Simulation summary

With binary-encounter-Bethe (BEB) theory on Hartree-Fock orbitals with an ωB97M-V threshold, we obtain for gaseous V(NCO)4 (name: tetrakis(isocyanato)vanadium) (remark: not checked against measurements; its ionization threshold is unsure) a total electron-impact ionization cross section at 70 eV of 17.1 Å², a total electron-impact ionization cross section at 100 eV of 17.8 Å², a total electron-impact ionization cross section at 200 eV of 15.5 Å², a total electron-impact ionization cross section at 500 eV of 9.83 Å² and a total electron-impact ionization cross section at 1000 eV of 6.15 Å².

With r²SCAN, we obtain for the Al_Sc substitutional defect at the coincidence interface between Al3Sc(111) and O-terminated SiO2(0001) (α-quartz) (substituting for Sc 1.1 Å from the interface plane, one antisite atom per 0.87 nm², matched at 3:4 surface cells, rotated by 30°, SiO2 strained by 1.7% and 1.7%) (remark: not checked against measurements; an idealized interface, with no sites tried inside the SiO2; the partner has distorted; a lower structure may exist) a segregation energy from a substitutional site in bulk Al3Sc (negative if bound) of -0.68 eV.

Calculations on the etch step (*Ge)2(*GeH)Ge• + CHF3(g) → (*Ge)2(*GeH)GeF + CHF2(g) (the dangling bond taking F from CHF3) on Ge(100)-(2×1):H with one H per dimer atom (computational cell spanning 1.28 nm² in the surface plane) with r²SCAN+rVV10 yield a change in the cell's outward dipole (at the transition state, from the surface before the step) of 0.17 e Å, a Hirshfeld charge of the reacting Ge atom (at the transition state) of 0.11 e, a Hirshfeld charge of the reacting C atom (at the transition state) of 0.22 e, a Hirshfeld charge of the reacting F atom (at the transition state) of -0.20 e and a change in the cell's outward dipole (after the step, with any gaseous product gone, from the surface before the step) of -0.20 e Å.

With r²SCAN ΔSCF on r²SCAN+rVV10 geometries, we obtain for a Zn atom (in HOZn; bonded to O, and to 2 O of the surface) of the adsorbed product of the step O-ZnEt* + H2O → O-Zn(OH)* + C2H6 (earlier: ZnEt2 binds at O-H and loses Et as C2H6) on hydroxylated rutile-phase SnO2(110) with 4.7 on-top OH and 4.7 bridging OH per square nanometre (adsorbed at a surface density of 0.78 × 10¹⁴ per cm²) (remark: not checked against measurements; the product may have lower forms) a core-level Zn 2p3/2 binding-energy shift (relative to Zn bonded to 2 C in gaseous ZnEt2) of -0.94 eV, an initial-state part of the Zn 2p3/2 shift (relative to Zn bonded to 2 C in gaseous ZnEt2) of -0.38 eV and a final-state (screening) part of the Zn 2p3/2 shift (relative to Zn bonded to 2 C in gaseous ZnEt2) of -0.56 eV.

Calculations on an O atom (bonded to 1 In, 1 Ga and 2 Zn; 3.10 Å from the defect) at an O vacancy (charge +2; the missing O was bonded to 1 In, 2 Ga and 1 Zn; nearest metals Ga at 2.1 Å, Ga at 2.3 Å, In at 2.7 Å, Ga at 3.0 Å and Zn at 3.0 Å) in In-Ga-Zn oxide (amorphous, 2:1:1 metal atomic ratio) with LAK on r²SCAN geometries (remark: such values missed their lab check; a learned potential made the glass; includes a lasting rearrangement of the glass) yield a quadrupole coupling C_Q of ¹⁷O of -2.95 MHz.

With PBEsol on rescaled r²SCAN geometries, we obtain for an unsupported Ø 1.49 nm nanowire with [100] axial orientation, made of Al3Hf [I4/mmm] (D022, Al30Hf10 per repeat unit, i.e. 40 atoms) (remark: partly reconstructed from the ideal cut; functionals differ widely on its moments) a density of states at the Fermi level of 0.664 states/(eV atom).

With optB86b-vdW on r²SCAN geometries, we obtain for dissolved Na in ZrC [Fm-3m] (rich limits set by the pure elements or spontaneous vacancies, ignoring other compounds) (remark: not checked against measurements) an equilibrium activation energy of diffusion as an interstitial, from its most stable site (Zr-rich) of 2.72 eV and an equilibrium activation energy of diffusion as an interstitial, from its most stable site (C-rich) of 3.91 eV.

Calculations on vanadium substituting for Y in cubic Y2O3 [Ia-3] (6-coordinate Y site, mean Y–O bond length 2.28 Å, spin-only moments 2 μB (charge 0) and 3 μB (charge -1)) with DD-r²SCAN yield a mass-weighted displacement ΔQ between the charge states (0/-1) of 1.83 amu^½ Å and a largest displacement of an atom between the charge states (0/-1) of 0.16 Å.

With optB88-vdW//rev-vdW-DF2, we obtain for the surface step Al(C2H5)2I* → Al(C2H5)I* + C2H5* on aluminum/copper-terminated θ-CuAl2(101) (remark: the same calculation in rev-vdW-DF2 missed its lab check; a bond is so stretched that an adsorbate may be little more than its pieces; the barrier may be far too high, as the path may not begin at the reactant's lowest pose; no saddle was found on the path) an energy of the proposed path's top above the adsorbed reactant of 0.50 eV.

With LAK on r²SCAN geometries, we obtain for an O atom (bonded to 3 In and 1 Zn; 3.49 Å from the defect) at interstitial H (charge -1; as H on metal; nearest metals In at 1.8 Å, In at 1.9 Å, In at 3.0 Å, In at 3.5 Å and Zn at 3.6 Å) in non-crystalline In-Zn oxide of metal composition In:Zn = 5:1 (remark: such values missed their lab check; a learned potential made the glass; usually not the lowest form at this charge) a quadrupole coupling C_Q of ¹⁷O of 2.32 MHz.

With PBEsol, we obtain for the band of the antisymmetric C-H stretch of CH3 bonded to Si (6 modes per cell) at the reacting site before the step O-SiMe3* + Sn(NMe2)4 → O-Sn(NMe2)3* + SiMe3(NMe2) (earlier: SiMe3(NMe2) binds at O-H and loses NMe2 as HNMe2) on α-cristobalite SiO2(101) with 4.9 single silanols per nm² (1.6 nm² cell) (remark: not checked against measurements; rough, from few k-points) an infrared intensity (per cell, summed over both in-plane directions) of 15 km/mol.

With PBEsol, we obtain for zinc blende Zn0.67Mg0.33O with Y on 12.5% of the cation sites and compensating vacancies on 6.25% of the cation sites (stress-free, one quasi-random Zn23Mg16Y6O48 cell) (remark: not checked against measurements) an energy relative to the wurtzite phase of 31.0 meV per formula unit.